According to PBEsol, a thin film exposing the (11-20) face of AuCaAs (about 11 Å thick (on the ordered crystal's own axes), with P for the outermost As) has a work function of 3.86 eV.
According to r2SCAN, V5Se4 [I4/m, tetragonal] has an energy of formation of -0.73 eV per atom.
According to r2SCAN, Zn substituting for Ga in Sc4Rh2Ga [R-3m] (1 in 4) has a lattice constant a of 4.590 Å, a lattice constant c of 21.98 Å, a mean distance from the doped site to its 14 nearest neighbours of 2.987 Å and a change in volume per atom of -0.110 %.
At the LDA level, In substituting for Ag (site 2 of 2) in Ag3PSe4 [Pmn21] (1 in 12) (remark: doubtful: it includes the strain energy of another functional's geometry) shows a substitution energy of 0.05 eV.